Computed values

## rhombohedral STeZn2 (R3m), uniaxially strained by -1% along [0001]
LDA results
mean electron mass: 0.12 electron masses

## stishovite (SiO2) (P42/mnm), at 8 GPa
PBE results
mean electron mass: 0.49 electron masses
experimental value: SiO2 (amorphous): electron mass 0.5 m_e (film, tunnelling effective mass, thermally grown thin oxide, Fowler-Nordheim tunnelling)

## alpha-CaF2
GLLB-SC results
mean electron mass: 0.62 electron masses

## tetragonal GaN2Y (P-4m2), (001) in-plane biaxial strain of -3%
PBE results
mean electron mass: 0.23 electron masses

## Pb3CdTe4 (R-3m)
PBE results
mean electron mass: 0.13 electron masses

## BAl2P2As (I-4m2)
SCAN results
mean electron mass: 0.34 electron masses

## chalcopyrite AlAs2Ga
PBEsol results
mean electron mass: 0.07 electron masses

## tetragonal BaSe3 (P-421m)
PBEsol results
mean electron mass: 0.36 electron masses

## β-Li3N
PBEsol results
mean electron mass: 0.33 electron masses

## cubic GeMg2O4 (Fd-3m), (001) in-plane biaxial strain of +1.5%
r²SCAN results
mean electron mass: 0.34 electron masses

## otavite (CCdO3)
PBEsol results
mean electron mass: 0.58 electron masses

## zinc-blende ZnS (F-43m)
PBE+SOC results
mean electron mass: 0.16 electron masses
experimental value: electron mass 0.34 m_e (cubic)